Calculated properties

Crystal	Symmetry	System	Method	Remark	Result
6R-TaS2	R3m	neutral H interstitial, 24-atom cell, Ta-rich	vdW-DF	doubtful: it includes the strain energy of another functional's geometry	formation enthalpy -0.4 eV
BiY₂O₂	I4/mmm	(1 0 0) surface plane, 9.7 Å slab	SevenNet-0 (machine-learned potential)	-	surface energy 0.6 J/m^2
PdTeSe	C2/m	(0 0 1) surface plane, 5.8 Å slab	PBE	-	surface energy 0.3 J/m^2
NbTaCN	R3m	(112̄0) surface plane, 7.8 Å slab	PBE	doubtful: it includes the strain energy of another functional's geometry	surface energy 2.8 J/m^2